Computed values

We ran HSE06-D3(BJ)//r2SCAN+rVV10 with a ωB97M-V cluster correction on the etch step (*O)3SiF + HF(g) + HF(g) → (*O)2SiF2 + *OH + HF(g) (HF breaking the Si-O back bond, with a second HF as the proton's relay) on a-SiO₂ with F at an areal density of 4.1 × 10¹⁴ cm⁻² (Si center, neighbors before reaction F (1.56 Å), O (1.61 Å), O (1.62 Å) and O (1.64 Å), scission of the 1.64 Å bond, 1.45 nm² cell) (remark: not checked against measurements; one patch of a glass that a learned potential made; one site of one small amorphous model; the surface is metastable, as it has a lower form) and found that its energy change on co-adsorbing the two unreacted molecules (negative means bound) is -0.64 eV, its reaction energy ΔE_r (free reactants → free products) is -1.20 eV, its reaction energy ΔE_r (free reactants to adsorbed products, desorption excluded) is -1.53 eV and its E_des of the gaseous product is 0.33 eV. We ran rev-vdW-DF2//r2SCAN+rVV10 on the etch step (*N)2(*NH)SiF + HF(g) + H2O(g) → (*N)(*NH)SiF2 + *NH + H2O(g) (HF breaking the Si-N back bond (to *N), with H2O as the proton's relay) on Si₃N₄(0001) (β phase) covered by NH₂ at 6.0 per nm² and NH at 6.0 per nm² (lateral cell area of 1.50 nm²) (remark: not checked against measurements) and found that its total co-adsorption energy of the two molecules in the initial state, negative for binding is -1.29 eV, its reaction energy ΔE = E(separated products) − E(separated reactants) is 0.25 eV, its E_rxn at the best site found, isolated reactants to isolated products is -0.18 eV and its energy of the adsorbed products relative to the separated reactants, before desorption is -0.20 eV.